r2SCAN with a full core hole predicts that an O atom (neighbours Ga at 1.81 Å (which has 4 O), Zn at 1.96 Å (4 O), In at 2.00 Å (4 O); 2.56 Å from the defect) at an O vacancy (charge +2; the missing O was bonded to 2 In and 1 Zn; nearest metals In at 2.0 Å, In at 2.1 Å, Zn at 2.8 Å, Zn at 3.5 Å and Ga at 3.6 Å) in amorphous InGaZnO4 (1 eV broadening, energy scale calibrated to ZnO's measured peak) (remark: such values missed their lab check; a learned potential made the glass; includes a lasting rearrangement of the glass) has an onset of the O K-edge absorption (where the cross-section reaches 0.25 Mb) of 531.07 eV, a centroid of the O K-edge absorption (over 528 to 548 eV) of 538.65 eV, a peak energy of the O K-edge absorption (1st of 2 peaks) of 536.7 eV and a peak energy of the O K-edge absorption (2nd of 2 peaks) of 544.9 eV.
LAK with a full core hole on r2SCAN geometries gives an O atom (neighbours Ga at 1.85 Å (which has 4 O), Ga at 1.93 Å (5 O), In at 2.23 Å (5 O); 2.57 Å from the defect) at an O vacancy (charge 0; the missing O was bonded to 1 In, 1 Ga and 1 Zn; nearest metals Zn at 1.7 Å, In at 1.8 Å, Ga at 2.4 Å, Zn at 2.9 Å and In at 3.2 Å) in amorphous multicomponent oxide with In, Ga and Zn cations in a mole ratio of 2:1:2 (1 eV broadening, energy scale calibrated to ZnO's measured peak) (remark: such values missed their lab check; a learned potential made the glass) an onset of the O K-edge absorption (where the cross-section reaches 0.25 Mb) of 531.92 eV, a centroid of the O K-edge absorption (over 528 to 548 eV) of 538.78 eV, a peak energy of the O K-edge absorption (1st of 3 peaks) of 534.3 eV, a peak energy of the O K-edge absorption (2nd of 3 peaks) of 538.4 eV and a peak energy of the O K-edge absorption (3rd of 3 peaks) of 543.8 eV.
r2SCAN with half a core hole predicts that an O atom (neighbours Zn at 2.01 Å (which has 4 O), In at 2.10 Å (5 O), Zn at 2.10 Å (5 O), In at 2.17 Å (5 O)) in amorphous multicomponent oxide with In, Ga and Zn cations in a mole ratio of 1:1:4 (defect-free, quenched sample 3, 1 eV broadening, energy scale calibrated to ZnO's measured peak) (remark: such values missed their lab check; a learned potential made the glass) has an onset of the O K-edge absorption (where the cross-section reaches 0.25 Mb) of 531.20 eV, a centroid of the O K-edge absorption (over 528 to 548 eV) of 538.80 eV, a peak energy of the O K-edge absorption (1st of 4 peaks) of 532.8 eV, a peak energy of the O K-edge absorption (2nd of 4 peaks) of 535.7 eV, a peak energy of the O K-edge absorption (3rd of 4 peaks) of 540.1 eV and a peak energy of the O K-edge absorption (4th of 4 peaks) of 544.6 eV.
LAK with a full core hole on r2SCAN geometries gives an O atom (neighbours Zn at 1.86 Å (which has 4 O), Zn at 1.90 Å (5 O), Zn at 1.92 Å (4 O)) in amorphous multicomponent oxide with In, Ga and Zn cations in a mole ratio of 1:3:6 (defect-free, quenched sample 1, 1 eV broadening, energy scale calibrated to ZnO's measured peak) (remark: such values missed their lab check; a learned potential made the glass) an onset of the O K-edge absorption (where the cross-section reaches 0.25 Mb) of 531.65 eV, a centroid of the O K-edge absorption (over 528 to 548 eV) of 538.49 eV, a peak energy of the O K-edge absorption (1st of 3 peaks) of 534.6 eV, a peak energy of the O K-edge absorption (2nd of 3 peaks) of 536.4 eV and a peak energy of the O K-edge absorption (3rd of 3 peaks) of 543.3 eV.
r2SCAN with a full core hole gives an O atom (neighbours Zn at 1.92 Å (which has 4 O), In at 2.09 Å (6 O), In at 2.15 Å (5 O)) in amorphous In-Zn mixed oxide with a molar In-to-Zn ratio of 1:3 (defect-free, quenched sample 1, 1 eV broadening, energy scale calibrated to ZnO's measured peak) (remark: such values missed their lab check; a learned potential made the glass) an onset of the O K-edge absorption (where the cross-section reaches 0.25 Mb) of 531.49 eV, a centroid of the O K-edge absorption (over 528 to 548 eV) of 538.31 eV, a peak energy of the O K-edge absorption (1st of 3 peaks) of 533.3 eV, a peak energy of the O K-edge absorption (2nd of 3 peaks) of 536.5 eV and a peak energy of the O K-edge absorption (3rd of 3 peaks) of 538.7 eV.
r2SCAN with a full core hole gives an O atom (neighbours Ga at 2.02 Å (which has 6 O), In at 2.17 Å (6 O), In at 2.19 Å (6 O), In at 2.22 Å (6 O)) in amorphous multicomponent oxide with In, Ga and Zn cations in a mole ratio of 3:1:2 (defect-free, quenched sample 3, 1 eV broadening, energy scale calibrated to ZnO's measured peak) (remark: such values missed their lab check; a learned potential made the glass) an onset of the O K-edge absorption (where the cross-section reaches 0.25 Mb) of 531.95 eV, a centroid of the O K-edge absorption (over 528 to 548 eV) of 538.21 eV, a peak energy of the O K-edge absorption (1st of 2 peaks) of 534.3 eV and a peak energy of the O K-edge absorption (2nd of 2 peaks) of 538.4 eV.
r2SCAN with a full core hole predicts that an O atom (neighbours Ga at 1.82 Å (which has 4 O), Zn at 1.94 Å (4 O), In at 2.19 Å (5 O)) in amorphous multicomponent oxide with In, Ga and Zn cations in a mole ratio of 1:1:2 (defect-free, quenched sample 3, rearranged to a lower form, 1 eV broadening, energy scale calibrated to ZnO's measured peak) (remark: such values missed their lab check; a learned potential made the glass) has an onset of the O K-edge absorption (where the cross-section reaches 0.25 Mb) of 532.14 eV, a centroid of the O K-edge absorption (over 528 to 548 eV) of 538.21 eV and a peak energy of the O K-edge absorption (the only peak) of 534.3 eV.
r2SCAN with half a core hole gives the mean spectrum of 8 random O atoms in amorphous multicomponent oxide with In, Ga and Zn cations in a mole ratio of 2:1:1 (defect-free, quenched sample 4, 1 eV broadening, energy scale calibrated to ZnO's measured peak) (remark: such values missed their lab check; a learned potential made the glass) an onset of the O K-edge absorption (where the cross-section reaches 0.25 Mb) of 531.52 eV, a centroid of the O K-edge absorption (over 528 to 548 eV) of 538.65 eV, a peak energy of the O K-edge absorption (1st of 3 peaks) of 533.3 eV, a peak energy of the O K-edge absorption (2nd of 3 peaks) of 535.4 eV and a peak energy of the O K-edge absorption (3rd of 3 peaks) of 539.8 eV.
r2SCAN with half a core hole predicts that an O atom (neighbours In at 2.06 Å (which has 5 O), In at 2.07 Å (6 O), In at 2.12 Å (5 O), Zn at 2.48 Å (5 O)) in amorphous In-Ga-Zn oxide (In:Ga:Zn = 4:1:1) (defect-free, quenched sample 4, 1 eV broadening, energy scale calibrated to ZnO's measured peak) (remark: such values missed their lab check; a learned potential made the glass) has an onset of the O K-edge absorption (where the cross-section reaches 0.25 Mb) of 531.26 eV, a centroid of the O K-edge absorption (over 528 to 548 eV) of 538.34 eV, a peak energy of the O K-edge absorption (1st of 3 peaks) of 533.5 eV, a peak energy of the O K-edge absorption (2nd of 3 peaks) of 537.8 eV and a peak energy of the O K-edge absorption (3rd of 3 peaks) of 540.0 eV.
LAK with a full core hole on r2SCAN geometries predicts that an O atom (of a hydroxyl; neighbours Zn at 2.02 Å (which has 5 O), Zn at 2.19 Å (4 O), In at 2.21 Å (5 O); H at 0.978 Å; 0.98 Å from the defect) at interstitial H (charge +1; as a hydroxyl; nearest metals Zn at 2.3 Å, Ga at 2.5 Å, In at 2.7 Å, Zn at 2.8 Å and Ga at 3.0 Å) in amorphous multicomponent oxide with In, Ga and Zn cations in a mole ratio of 1:2:1 (1 eV broadening, energy scale calibrated to ZnO's measured peak) (remark: such values missed their lab check; a learned potential made the glass; includes a lasting rearrangement of the glass) has an onset of the O K-edge absorption (where the cross-section reaches 0.25 Mb) of 533.72 eV, a centroid of the O K-edge absorption (over 528 to 548 eV) of 539.44 eV, a peak energy of the O K-edge absorption (1st of 2 peaks) of 536.9 eV and a peak energy of the O K-edge absorption (2nd of 2 peaks) of 546.4 eV.
r2SCAN with half a core hole gives an O atom (neighbours Zn at 1.95 Å (which has 4 O), Ga at 1.99 Å (5 O), In at 2.10 Å (5 O)) in amorphous multicomponent oxide with In, Ga and Zn cations in a mole ratio of 4:2:3 (defect-free, quenched sample 2, 1 eV broadening, energy scale calibrated to ZnO's measured peak) (remark: such values missed their lab check; a learned potential made the glass) an onset of the O K-edge absorption (where the cross-section reaches 0.25 Mb) of 531.03 eV, a centroid of the O K-edge absorption (over 528 to 548 eV) of 538.46 eV, a peak energy of the O K-edge absorption (1st of 4 peaks) of 536.6 eV, a peak energy of the O K-edge absorption (2nd of 4 peaks) of 539.1 eV, a peak energy of the O K-edge absorption (3rd of 4 peaks) of 543.4 eV and a peak energy of the O K-edge absorption (4th of 4 peaks) of 546.4 eV.
r2SCAN with a full core hole predicts that an O atom (neighbours Ga at 1.85 Å (which has 4 O), Ga at 1.88 Å (4 O), In at 2.12 Å (5 O); 3.12 Å from the defect) at an O vacancy (charge +2; the missing O was bonded to 1 In and 2 Ga; nearest metals Ga at 2.2 Å, In at 2.6 Å, Ga at 3.0 Å, Zn at 3.4 Å and In at 3.5 Å) in amorphous multicomponent oxide with In, Ga and Zn cations in a mole ratio of 1:3:2 (1 eV broadening, energy scale calibrated to ZnO's measured peak) (remark: such values missed their lab check; a learned potential made the glass; includes a lasting rearrangement of the glass) has an onset of the O K-edge absorption (where the cross-section reaches 0.25 Mb) of 532.25 eV, a centroid of the O K-edge absorption (over 528 to 548 eV) of 538.80 eV, a peak energy of the O K-edge absorption (1st of 4 peaks) of 535.3 eV, a peak energy of the O K-edge absorption (2nd of 4 peaks) of 537.2 eV, a peak energy of the O K-edge absorption (3rd of 4 peaks) of 539.4 eV and a peak energy of the O K-edge absorption (4th of 4 peaks) of 544.9 eV.